Computed values

Calculations on Cs2Pd3Se4 [No. 69] with DFT (r2SCAN) yield a lattice thermal conductivity along a at 300 K by the Boltzmann equation in r2SCAN of 2.25 W/(m K), a lattice thermal conductivity along b at 300 K by the Boltzmann equation in r2SCAN of 2.05 W/(m K), a lattice thermal conductivity along c at 300 K by the Boltzmann equation in r2SCAN of 0.31 W/(m K), a free path beyond which half of the heat is carried at 300 K by the Boltzmann equation in r2SCAN of 11.6 nm, a mean lattice thermal conductivity with one isotope of each element at 300 K by the Boltzmann equation in r2SCAN of 1.58 W/(m K) and a share of the heat-carrying phonons' scattering that is by four-phonon collisions at 300 K by the Boltzmann equation in r2SCAN of 16.2 %.

Calculations on Te2Y3 [No. 62] with DFT (r2SCAN) yield a net magnetic moment of 0.0 μB/atom.